Computed values

When the beryllium-manganese pair (Be_Ga–Mn_Ga) in GaN (charge -1, spin 2, about Cs symmetry, nucleus: Ga with 4 N at 1.93 to 1.97 Å, 3.13 Å from the atom with the most spin, mean of 2 alike) is calculated with HSE06, the quadrupole coupling eQVzz/h of ⁶⁹Ga is -9.76 MHz, the field-gradient asymmetry η is 0.80, the net spin on the atom (in its Voronoi cell) is 0.012 electrons, the net s spin on the atom (in its PAW sphere) is 0.003 electrons, the net p spin on the atom (in its PAW sphere) is 0.006 electrons and the net d spin on the atom (in its PAW sphere) is 0.002 electrons.